Calculated properties

Sc3Pt7Si4 in C2/m by DFT-r2SCAN → Bader partial charge averaged over Sc sites 1.69 e, Bader partial charge averaged over Pt sites -1.29 e, Bader partial charge averaged over Si sites 0.99 e
tetragonal MgSnZr₂ in I4/mmm, no. 139 by DFT-r2SCAN → Bader partial charge averaged over Zr sites 0.34 e, Bader partial charge averaged over Sn sites -1.94 e
trigonal Ni₈Sc₃Y in P3m1, no. 156 by DFT-r2SCAN → Bader partial charge averaged over Y sites 1.50 e, Bader partial charge averaged over Sc sites 1.49 e, Bader partial charge averaged over Ni sites -0.75 e
orthorhombic CeCsSe₄Si in P2₁2₁2₁, no. 19 by r2SCAN+rVV10 → Bader partial charge averaged over Cs sites 0.82 e, Bader partial charge averaged over Ce sites 1.84 e, Bader partial charge averaged over Si sites 2.25 e, Bader partial charge averaged over Se sites -1.23 e
orthorhombic Ag₅AuSn₂ in Pbam, no. 55 by DFT-r2SCAN → Bader partial charge averaged over Ag sites -0.03 e, Bader partial charge averaged over Au sites -0.57 e, Bader partial charge averaged over Sn sites 0.37 e
monoclinic F₈Hg₂KRh in P2/m, no. 10 by DFT-r2SCAN → Bader partial charge averaged over K sites 0.89 e, Bader partial charge averaged over Hg sites 1.33 e, Bader partial charge averaged over Rh sites 1.69 e, Bader partial charge averaged over F sites -0.66 e
monoclinic Ca₆N₃Se in P2₁/m, no. 11 by DFT-r2SCAN → Bader partial charge averaged over Ca sites 1.36 e, Bader partial charge averaged over N sites -2.06 e, Bader partial charge averaged over Se sites -1.55 e
Ba2YS3 in C2/m by r2SCAN+rVV10 → Bader partial charge averaged over Ba sites 1.30 e, Bader partial charge averaged over Y sites 1.95 e, Bader partial charge averaged over S sites -1.52 e